DFT results

Task: estimate the r2SCAN result for rhombohedral CaRuPb$_{2}$O$_{6}$ (R-3).
Answer: lattice parameter a 5.936 Å, unit-cell parameter c 13.54 Å, mass density 7.854 g/cm³, mean NN distance 2.075 Å, d$_{min}$(O–first shell) 1.928 Å and maximum distance from O to its first-shell neighbors 1.928 Å

Task: estimate the r2SCAN+D3(BJ) result for trigonal In$_{5}$Ga$_{3}$Se$_{8}$ (P3m1).
Answer: lattice parameter a 3.915 Å, unit-cell parameter c 33.34 Å, mass density 5.310 g/cm³ and mean NN distance 2.569 Å